At the PET-OMAD-S (machine-learned potential) level, Sn3K4Si9P12 in Pm shows an arithmetic mean of the Voigt and Reuss shear moduli of 15.82 GPa, an E_Hill of 35.98 GPa, a maximum phonon frequency at Γ (simulation cell) of 493.0 cm-1, an enthalpy of mixing ΔH_mix from the Pnma end members KSn3P3 and KSi3P3 of 24.16 meV atom⁻¹, a ν (Hill average) of 0.138 and a longitudinal acoustic velocity (polycrystalline average) of 3.598 km/s. At the DFT-PBE level, a palladium atom occupying a nickel lattice site (6-fold site) in C15b Ni5Zr (20% Pd) shows a lattice constant a of 6.875 angstrom, an average nearest-neighbor distance at the 6-coordinate dopant site of 2.471 angstrom and a per-atom volume change ΔV/V_0 of 7.667 %.